{"compound": "single gas-phase pair of neutral Cu and Sr atoms", "system": "pair energy minus the sum of the isolated-atom energies, lowest state found", "method": "scalar-relativistic Hartree-Fock", "remark": "not checked against measurements", "E_int at R = 2 Å [eV]": 3.303, "E_int at R = 2.2 Å [eV]": 1.827, "E_int at R = 2.4 Å [eV]": 0.923}
{"compound": "wurtzite GaN(0001) sandwiched between short-circuited B-terminated TiB₂(0001) electrodes", "system": "thickness = 8 cation planes, misfit strain applied to the AlB₂-type TiB₂ electrodes, abrupt interfaces and a single domain assumed", "method": "r²SCAN+rVV10", "remark": "this method missed its lab check; the electrode is strained by up to 5.2%; carriers spilled into the film in r2SCAN+rVV10, so barriers and fields reflect a pinned band edge, not the interface; includes any change in the interface's bonding", "ferroelectric modulation of the electron barrier height (polarisation away from minus towards the electrode) [eV]": -1.44, "change in electron Schottky barrier height on polarization reversal, scaled to a thick film (P away from minus toward the electrode) [eV]": -1.37, "eff. screening length [Å]": -0.045}
{"compound": "gaseous SiF3(OMe)", "system": "name: trifluoro(methoxy)silane", "method": "PBE0-D3(BJ)//ωB97X-D3(BJ)", "remark": "not checked against measurements", "vertical ionization energy [eV]": 11.95, "adiabatic IP [eV]": 11.01}
{"compound": "wurtzite CdSe", "space_group": "P6₃mc, no. 186", "system": "substitutional Ag impurity at the Cd site (AgCd), best-case growth conditions for incorporation, μ_Ag = -0.16 eV and μ_Cd = -1.4 eV with the elemental standard states as zero", "method": "r²SCAN+rVV10 with HSE06 band edges + a polaron self-interaction correction", "remark": "not checked against measurements", "defect formation energy of the 0 charge state for E_F at the valence band edge [eV]": 0.85}